First-principles data

Calculations on Ge dopant on the Si lattice site at the Shockley partial with 90° between its line and Burgers vector in Si (Fd-3m) (Burgers vector 1/6⟨112⟩, line along ⟨110⟩, glide plane (111), core structure: glide set, with the double-period reconstruction, one defect per 15.4 Å of line) with dielectric-dependent r²SCAN hybrid on r²SCAN geometries (remark: the same calculation in r2SCAN missed its lab check) yield an Eb to the dislocation (q = 0, Eb > 0 attractive) of 0.09 eV.